Calculated properties

LaScO3(100) with a V(110) overlayer
functional: r²SCAN+rVV10
spacing: 1.41 Å